First-principles data

formula, symmetry, system, theory, remark, result
Nb3Si, I-4, geometry optimized at the r²SCAN level, HSE06, -, "resistivity–mean free path product for transport along a, constant-λ approximation 33.9 ×10⁻¹⁶ Ω m²; c-axis ρ₀λ figure of merit in the constant-mean-free-path approximation 63.1 ×10⁻¹⁶ Ω m²; resistivity × mean free path (constant MFP, based on direction-averaged conductivity) 40.1 ×10⁻¹⁶ Ω m²"
interstitial F at the coincidence interface of B20 CoSi(001) with Ti-terminated TiN(111), -, "one solute atom per 1.15 nm², matched at 6:15 surface cells, rotated by 0°, TiN strained by 1.5% and -2.4%", PBEsol, "the same calculation in r2SCAN missed its lab check; an idealized interface, with no sites tried inside the TiN; the interface was relaxed in a higher electronic state; the conductor would break within itself first", "effect of solute on work of separation, per solute atom, Rice-Wang (positive = cohesion-enhancing, negative = embrittling), TiN-side fracture surface carrying the solute -3.20 eV"
amorphous phase of In-Ga-Zn-O with 1:1:4 cation stoichiometry, -, "O atom (bonded to 1 In, 1 Ga and 1 Zn; 3.27 Å from the defect) at interstitial H (charge +1; as a hydroxyl; nearest metals Zn at 2.3 Å, Zn at 2.4 Å, Zn at 2.4 Å, In at 2.5 Å and Zn at 2.6 Å)", r2SCAN, such values missed their lab check; a learned potential made the glass; includes a lasting rearrangement of the glass, electric quadrupole coupling constant C_Q of the O-17 nucleus 5.49 MHz; electric field gradient asymmetry parameter 0.48
an isolated pair of neutral N and S atoms, -, "lowest electronic state found, head-on collision, by centre-of-mass energy", scalar-relativistic PBE0, not checked against measurements, distance of closest approach r0 at E = 1000 eV 0.3173 angstrom; distance of closest approach r0 at E = 3000 eV 0.1873 angstrom